First-principles data

With LC-ωPBE-D3(BJ)/SMD//B3LYP-D4, we obtain for the aqueous cleavage of the Si-O bond of Si(OH)3-OPO(OH)2 (a cluster model of phosphosilicate glass) by water (helped by H3PO4) (1 M etchant, 3 more waters treated explicitly, associative channel) (remark: this method missed its lab check; in ωB97M-V/SMD it lies below a neighboring minimum, so is no barrier from that side) a Gibbs free energy change from the isolated reactants to the second transition state (hydrogen transfer) at 25 °C of 21.8 kJ/mol.